{"compound": "sliding parallel WSi2N4 bilayer, from AbBcBbA BcCaCcB to AbBcBbA CaAbAaC stacking", "system": "P⊥ = 1 GPa, sites bottom → top, anions uppercase", "method": "r2SCAN+rVV10", "remark": "not checked against measurements", "energy per unit length of a shear soliton (FK model) [eV/nm]": 1.923, "line energy of a tensile domain wall in the Frenkel-Kontorova model [eV/nm]": 3.205, "tensile DW width (FK model) [nm]": 10.81}
{"compound": "an antiparallel bilayer of CdI2-type CaCl2 sliding from AbC AcB to AbC BaC stacking", "system": "sites lettered from the bottom, anions in capitals", "method": "LDA", "remark": "not checked against measurements", "energy per unit length of a shear soliton (FK model) [eV/nm]": 0.453, "line energy of a tensile domain wall in the Frenkel-Kontorova model [eV/nm]": 0.708, "tensile DW width (FK model) [nm]": 4.27}
{"compound": "MoSSe bilayer sliding from AbA BcB to AbA CaC stacking, lower layer S-Mo-Se and upper layer Se-Mo-S from the bottom", "system": "biaxial strain ε = -2%, site order: bottom to top, uppercase = anion", "method": "optB86b-vdW", "remark": "not checked against measurements; sensitive to the choice of valence shells", "energy per unit length of a shear soliton (FK model) [eV/nm]": 0.906, "line energy of a tensile domain wall in the Frenkel-Kontorova model [eV/nm]": 1.446, "tensile DW width (FK model) [nm]": 7.10}
{"compound": "bilayer of HfSSe (Se-Hf-S from the bottom) on HfSSe (S-Hf-Se from the bottom) sliding from AbC AcB to AbC BaC stacking", "system": "site letters run upward through the stack, cations lowercase and anions uppercase", "method": "optB86b-vdW", "remark": "not checked against measurements; sensitive to the choice of valence shells", "energy per unit length of a shear soliton (FK model) [eV/nm]": 0.671, "line energy of a tensile domain wall in the Frenkel-Kontorova model [eV/nm]": 1.056, "tensile DW width (FK model) [nm]": 6.92}
{"compound": "a bilayer of α-In2Se3-type In2S3 (fourfold side up) on α-In2Se3-type In2S3 (fourfold side down) sliding from AbBcA BaCcB to AbBcA CbAaC stacking", "system": "under a vertical pressure of 1 GPa, sites lettered from the bottom, anions in capitals", "method": "rev-vdW-DF2", "remark": "not checked against measurements; a layer's own planes slip at some shifts, so it may keep its form only by symmetry", "energy per unit length of a shear soliton (FK model) [eV/nm]": 0.875, "line energy of a tensile domain wall in the Frenkel-Kontorova model [eV/nm]": 1.544, "tensile DW width (FK model) [nm]": 4.87}